DFT results

Σ5 (210)[001] symmetric tilt grain boundary of Cu3Au-type Al3Sc with substitutional Ta on Al sites, with 0.89 solute atoms per square nanometre | RPBE (remark: not checked against measurements) | segregation energy at the most favourable site relative to the corresponding bulk Al3Sc site, negative if bound: -0.65 eV